Calculated properties

At the GGA-PBEsol level, the band of the Si-O stretch of OH bonded to Si (mixed with the motion of the slab's own bonds; the higher in wavenumber of 2 such; 2 modes per cell) at the reacting site after the step Ru(chd)(CO)3 → Ru(chd)(CO)2* + CO (chd = 1,3-cyclohexadiene) on α-cristobalite SiO2(101) with 4.9 single silanols per nm² (1.6 nm² cell) (remark: such values missed their lab check in r2SCAN+rVV10; the product may have lower forms) shows an intensity-weighted average harmonic wavenumber of 955 cm^-1.